1. hydroxylated α-Al2O3(1-102), with 4.1 terminal OH and 4.1 bridging OH per nm², recoil ejection of Al(OH) from the surface, single trajectory, recoil energy 20.88 eV, whole Al(OH) group kicked along the outward surface normal, 5 Al–O bonds to the surface, group's Al atom 2.26 Å below the topmost atom, 1.22 nm² cell, 0 K: r²SCAN molecular dynamics peak restoring force F_max on Al(OH) 7.12 eV/Å, Al(OH) height relative to its initial position at maximum force 1.66 Å, θ of ejected Al(OH) (from the normal, on clearing the surface) 39 degrees, lateral kinetic energy of Al(OH) as it clears the surface 1.50 eV, rovibrational kinetic energy of Al(OH) as it clears the surface 0.07 eV, total kinetic energy of the slab atoms at the moment the Al(OH) comes clear 3.16 eV
2. the gas-phase dissociative electron attachment e⁻ + MnCp(C2Me2)(CO) → Mn(C2Me2)(CO) + Cp⁻, C2Me2: 2-butyne: B2GP-PLYP-D3(BJ)//ωB97X-D3(BJ) (remark: not checked against measurements; a ground state's spin is unsure; spin-contaminated) thermochemical onset at 0 K 1.98 eV